Calculated properties

NbHfO₄ (Pmmn)
functional: GGA-PBE
enthalpy of formation: -2.84 eV per atom

lanthanum orthotantalate (Cmc2₁)
functional: r²SCAN
remark: doubtful: it includes the strain energy of another functional's geometry
enthalpy of formation: -3.56 eV per atom

Mo₄S₇Se (Cm)
functional: r2SCAN+D3(BJ)
enthalpy of formation: -1.02 eV per atom

NiCu₂Co (P3m1)
functional: LDA
remark: doubtful: it includes the strain energy of another functional's geometry
enthalpy of formation: 0.06 eV per atom

Zr3TiGaAl3 (Pm)
functional: PW91
remark: doubtful: it includes the strain energy of another functional's geometry
enthalpy of formation: -0.44 eV per atom

AlGaIn₂P₄ (P3m1)
functional: GGA-PBE
enthalpy of formation: -0.34 eV per atom

PtCoFe₂ (Amm2)
functional: GGA-PBE
enthalpy of formation: -0.09 eV per atom

MnFeAgO₄ (Imma)
functional: GGA-PBE
remark: not the ground state
enthalpy of formation: -1.11 eV per atom

PbSrRb₂Br₆ (P2₁/c)
functional: PBE+D3(BJ)
remark: doubtful: it includes the strain energy of another functional's geometry
enthalpy of formation: -1.86 eV per atom

WMoN2 (P3m1)
functional: LDA
enthalpy of formation: -0.97 eV per atom

Ti5CN4 (I4/m)
functional: GGA-PBE
enthalpy of formation: -1.59 eV per atom

AlSc₂Y₃N₆ (P3m1), P3m1 order with 21% unlike pairs
functional: PET-MAD-S 1.6 (machine-learned potential)
enthalpy of formation: -1.86 eV per atom

AlAgPtIr (P4mm)
functional: GGA-PBE
enthalpy of formation: -0.22 eV per atom

InB₂AlN₄ (P3m1)
functional: optB88-vdW
enthalpy of formation: -0.56 eV per atom

ZnSn₂Pb₃Te₆ (P4mm)
functional: GGA-PBEsol
enthalpy of formation: -0.27 eV per atom

SnSeN₂S (I-4m2)
functional: PET-OMat-S (machine-learned potential)
enthalpy of formation: 0.71 eV per atom

Rb₄SeS₄ (P-43m)
functional: MACE-MPA-0 (machine-learned potential)
enthalpy of formation: -0.68 eV per atom

Al₅PtNi (R3m)
functional: AM05
remark: doubtful: it includes the strain energy of another functional's geometry
enthalpy of formation: -0.34 eV per atom

V₂MnRb₂O₇ (P-42₁m)
functional: PBE+U
enthalpy of formation: -2.39 eV per atom

CoSc₂SiN₄ (P-6m2)
functional: GGA-PBEsol
enthalpy of formation: -0.84 eV per atom

CdMg₄O₅ (Immm)
functional: PBE+D3
enthalpy of formation: -2.41 eV per atom

Al₃CuNiCo (Amm2)
functional: GGA-PBEsol
enthalpy of formation: -0.50 eV per atom

AlTiBi₂O₆ (Fm-3m)
functional: PW91
remark: doubtful: it includes the strain energy of another functional's geometry
enthalpy of formation: -1.98 eV per atom

InGaNSb (P3m1)
functional: WC
remark: doubtful: it includes the strain energy of another functional's geometry
enthalpy of formation: 0.03 eV per atom